Q: What does harmonic transition-state theory on r2SCAN+rVV10//rev-vdW-DF2 give for the dissociation of Al(CH3CH(CH2)CH3)F2* into Al(CH3CH(CH2)CH3)F* and F* on Al-terminated RuAl(100) (remark: the same calculation in rev-vdW-DF2 missed its lab check on barriers)?
A: The log10 of the forward rate constant in s⁻¹ (200 °C) is -0.5, the log10 of the forward rate constant in s⁻¹ (300 °C) is 1.8, the log10 of the forward rate constant in s⁻¹ (400 °C) is 3.5, the log10 of the backward rate constant in s⁻¹ (300 °C, per site at unit coverages) is 10.3 and the log10 of the reaction probability per collision from the gas (300 °C) is 0.0.

Q: What does DFT (r2SCAN) give for tetragonal (P42/nmc) HfO2 with Sc on 6.25% of the cation sites and compensating vacancies on 1.56% of the O sites (clamped to the polar phase's (111) plane at +3% biaxial strain, in its own lowest orientation, one quasi-random Hf30Sc2O63 cell) (remark: the same calculation in r2SCAN+rVV10 missed its lab check; the tetragonal cell is distorted, and is tetragonal only on average)?
A: The mean static permittivity (at fixed strain) is 27.5, the static permittivity normal to the film (at fixed strain, with its fourfold axis at about 55° to the film's normal) is 22.3, the lowest principal static permittivity (at fixed strain) is 18.0, the middle principal static permittivity (at fixed strain) is 24.4 and the highest principal static permittivity (at fixed strain) is 40.1.

Q: What does DFT (r2SCAN) give for an O atom (bonded to 1 Ga and 2 Zn; 3.65 Å from the defect) at interstitial H (charge +1; as a hydroxyl; nearest metals Zn at 2.4 Å, Zn at 2.5 Å, In at 2.6 Å, Ga at 2.6 Å and In at 2.7 Å) in amorphous phase of In-Ga-Zn-O with 1:3:2 cation stoichiometry (remark: not checked against measurements; a learned potential made the glass; without the cell's charged background, about 0.2 eV higher per unit of positive charge; with the core hole its sign may differ)?
A: The initial-state O 1s binding-energy shift (relative to its element's mean in the defect-free film) is -0.34 eV and the initial-state O 1s binding-energy shift (relative to the same atom without the defect) is -0.02 eV.

Task: estimate the TASK on r2SCAN geometries result for InAs (F-43m) with B on 6.25% of the In sites (1.1×10²¹ cm⁻³) (periodic array of neutral dopants, at the undoped r2SCAN+rVV10 lattice, no spin-orbit coupling) (remark: not checked against measurements).
Answer: shift of the valence band edge on doping (aligned at the host's cores) -0.002 eV, spectral weight kept by the valence band edge 92 %, share of the valence band edge on B 0.6 %, shift of the conduction band edge on doping (aligned at the host's cores) -0.253 eV, spectral weight kept by the conduction band edge 93 % and share of the conduction band edge on B 4.5 %